Simulation summary

crystal & case & theory & remark & segregation energy referenced to the solute's lowest-energy site in bulk W (negative values favor segregation) [eV] \\
\hline
Si diffusion along the coincidence interface of W(001) with TiN(001) & matched at 8:9 surface cells, rotated by 45°, TiN strained by -0.2% and -0.2% & r²SCAN & this method missed its lab check; an idealized interface & -1.91 \\